Simulation summary

formula; symmetry; functional; remark; result
Ba-Co-Ga compound BaCo2Ga2; Fddd; r2SCAN; -; cell volume per atom 20.1 Å^3/atom
SrCaCuO3 (strontium calcium copper oxide); Imm2; r2SCAN; -; "shear modulus G 64.3 GPa; elastic modulus (E) 163 GPa; Poisson coefficient 0.26; density 4.92 g/cm3; bulk modulus 112 GPa; A^U 0.51"
Hf-Zr-Ta compound HfZrTa4; F-43m; r2SCAN; -; "μ_0M 0.18 T; degree of spin polarisation at the Fermi energy -34 %"
Rh-Ir-Pd compound RhIr2Pd; R-3m; r2SCAN; -; calculated band gap 0.00 eV
Ca2Zr7O16 (calcium zirconium oxide); R-3; r²SCAN shifted to the HSE06 gap; -; "ordinary index n_o at 589 nm (E ⊥ c) 2.06; n (E ∥ c, λ = 589 nm) 2.11"
TlMgNpCl6 (thallium magnesium neptunium chloride); P-31c; r²SCAN+rVV10; -; "ΔE_hull 87 meV/atom; energy of cohesion 3.95 eV per atom; density 4.16 g/cm3; ΔH_f (incl. SOC) -2.019 eV per atom"
CaPtH6 (calcium platinum hydride); R-3m; HSE06; -; calculated band gap 3.19 eV
C12H16Br2CuN2O3; P-1; HSE06; -; calculated lowest direct bandgap 3.50 eV
La5TeS4; Immm; r²SCAN+rVV10; -; DOS at the Fermi level 0.57 per eV per atom
Ca3Ga2O6 (calcium gallium oxide); I4/mmm; r2SCAN; -; "avg. Bader charge (Ca) 1.59 e; avg. Bader charge (Ga) 1.93 e; avg. Bader charge (O) -1.44 e"
Ti4SiPN2; P-6m2; r2SCAN; -; "Ti 3d orbital occupancy per atom 2.8; centre of gravity of the occupied Ti 3d states with respect to the Fermi energy -3.03 eV; Si 3p orbital occupancy per atom 2.9; centre of gravity of the occupied Si 3p states with respect to the Fermi energy -3.56 eV; P 3p orbital occupancy per atom 3.7; centre of gravity of the occupied P 3p states with respect to the Fermi energy -3.94 eV"
Ca2SnS4 (calcium tin sulfide); Cmmm; r²SCAN + SOC; -; "VB spin splitting 0.00 meV; coefficient α of the SOC-induced valence-band spin splitting 0.00 eV Å; spin-orbit-induced spin splitting in the conduction band 0.00 meV; conduction-band spin-splitting constant α 0.00 eV Å"
Mn-Pt-Zn compound MnPt4Zn3; I4/mmm; r2SCAN; metallic, and in good metals electrons carry most of the heat; "B/G ratio 2.64; longitudinal acoustic velocity 4.37 km/s; transverse acoustic velocity 2.19 km/s; average sound velocity 2.46 km/s; Debye temperature 301 K; κ_min 0.83 W/m·K"
K3TaPoSe3; R3m; r²SCAN+rVV10 shifted to the HSE06 gap; -; "ordinary index n_o at 589 nm (E ⊥ c) 2.44; n (E ∥ c, λ = 589 nm) 2.53"
KYb2F7 (potassium ytterbium fluoride); Cmmm; r2SCAN; -; "F 2p orbital occupancy per atom 5.6; F 2p-band center vs. VBM (occupied states) -3.18 eV"
La4SbAsS2; P2/m; r²SCAN+rVV10; -; N(E_F) including spin-orbit coupling 0.40 per eV per atom